Calculated properties

Formula; Space group; Case; Theory; Result
Ba6Fe8S15; I4/m; (110) slab, top layer a half-occupied layer of Ba2S, then S; DFT-r2SCAN; magnetic moment within the atomic spheres of the uppermost Fe atoms 3.32 μB
La2MgGeO6; R-3; interstitial H; r2SCAN with HSE06 band edges; "(+1/-1) transition level above the valence band 4.08 eV; (+1/-1) transition level below the conduction band 1.92 eV"
Ba5SrO6; C2/m; point defect Cl_O, Wyckoff 8j, x = 0.24, y = 0.34, z = 0.74; DFT-HSE06; "(+1/0) donor level above the valence band 3.48 eV; (+1/0) donor level below the conduction band 0.00 eV"
stannite silver zinc tin sulfide; -; point defect Ni_Sn; r2SCAN with HSE06 band edges; "zero-phonon energy for hole capture at a centre of charge -1 0.68 eV; E_rel (h⁺ capture at q = -1) 0.10 eV; PL peak position for radiative hole capture by the -1 charge state 0.58 eV; emission linewidth at room temperature for hole capture by the -1 charge state 0.17 eV"
titanyl sulfate; Pnma; (100) slab, top layer O, then S, from the bulk band edges; DFT-r2SCAN; EA 6.33 eV
Ba2Bi2O5; P2_1/c; point defect V_Bi, at the defect's most favorable μ limit; r2SCAN with HSE06 band edges; "E_f(q = +3, EF = E_VBM) 1.37 eV; E_f(q = +2, EF = E_VBM) 1.63 eV; E_f(q = +1, EF = E_VBM) 2.17 eV; E_f(q = 0, EF = E_VBM) 2.79 eV; E_f(q = -1, EF = E_VBM) 3.87 eV; E_f(q = -2, EF = E_VBM) 4.98 eV"
tetragonal tin monoxide; -; (H_i + Na_Sn) complex; DFT-HSE06; binding energy for (Na_Sn-H_i)^× from Na_Sn′ + H_i^• (energy cost of separating the pair) 0.57 eV
lanthanum oxysulfate; C2/c; neutral point defect V_S, sulfur chemical potential at its upper limit; DFT-r2SCAN; formation energy E_f 8.98 eV
Mg13Al14; Im-3m; (100) surface, ending in Al over 4 Al; DFT-r2SCAN; direction-averaged surface stress (tensile positive) 0.7 N/m
Rb2Mn3O4; C2/c; (20-1) slab, top layer O, then MnO, from the bulk band edges; r2SCAN+U; VBM depth below vacuum 2.90 eV
anapaite (Ca2Fe(PO4)2·4H2O); -; (001) slab, top layer O, then OH; r2SCAN+U; magnetic moment within the atomic spheres of the uppermost Fe atoms 3.43 μB
Y3SiS2; Immm; (103) slab, top layer Y3SiS2, then Y3SiS2; DFT-r2SCAN; surface energy γ 0.76 J/m²